DFT results

## the reaction RuCp2* → Ru(Cp)* + (Cp)* on Ru(0001) precovered with 10.1 H per nm², 1.59 nm² cell
RPBE//rev-vdW-DF2 results
remark: the search may have missed a lower arrangement of the layer; DFT didn't follow the whole path; the clean surface's value is doubtful
TS energy shift, covered minus clean surface, gas-referenced: 0.58 eV

## reaction MoCp(CO)2(NO)* → Mo(CO)2(NO)* + (Cp)* on Mo(110) precovered with 1.1 (Cp) per nm², in-plane cell area 1.75 nm²
r2SCAN+rVV10//rev-vdW-DF2 results
remark: the same calculation in rev-vdW-DF2 missed its lab check on clean surfaces' barriers; DFT didn't follow the whole path; the clean surface's value is doubtful
TS energy shift, covered minus clean surface, gas-referenced: -0.20 eV

## reaction Al(Me-amd)(CH3)* → Al(Me-amd)* + CH3* on Al-terminated θ-CuAl2(001) precovered with 8.2 N per nm², 1.46 nm² cell, Me-amd: N,N'-dimethylacetamidinate
optB88-vdW//rev-vdW-DF2 results
remark: the same calculation in rev-vdW-DF2 missed its lab check on clean surfaces' barriers; the saddle has no imaginary mode on a rigid slab; the surface itself rearranges; the search may have missed a lower arrangement of the layer; may include a further rebuilding of the surface; it binds differently on the clean surface
TS energy shift, covered minus clean surface, gas-referenced: -0.80 eV

## step RhCl(PF3)2* + Si* → Rh(PF3)2* + SiCl* on Rh(111) with a preadsorbed Si coverage of 10.2 nm⁻², in-plane cell area 1.57 nm²
optB88-vdW//rev-vdW-DF2 results
remark: the same calculation in rev-vdW-DF2 missed its lab check on clean surfaces' barriers; the clean surface's value is doubtful; the barrier may be too low, as DFT didn't follow the whole path; the clean surface's cell may differ in width
TS energy shift, covered minus clean surface, gas-referenced: 0.59 eV

## reaction Al(C2H5)3* → Al(C2H5)2* + C2H5* on Al/Ni-terminated NiAl(110) precovered with 5.3 C2H5 per nm², in-plane cell area 0.94 nm²
optB88-vdW//rev-vdW-DF2 results
remark: the same calculation in rev-vdW-DF2 missed its lab check on clean surfaces' barriers; counts from the reactant's rearranged layer; the top may be too high, as its layer is in a higher form than the reactant's; it binds differently on the clean surface
TS energy shift, covered minus clean surface, gas-referenced: 2.09 eV

## reaction Ir(MeCp)(chd)* + O* → Ir(cyclo[C(CH2)CHCHCHCH])(chd)* + OH* on Ir(111) precovered with 7.4 O per nm², 1.61 nm² cell, chd: 1,3-cyclohexadiene
r2SCAN+rVV10//rev-vdW-DF2 results
remark: the same calculation in rev-vdW-DF2 missed its lab check on clean surfaces' barriers; the clean surface's cell may differ in width
TS energy shift, covered minus clean surface, gas-referenced: 1.07 eV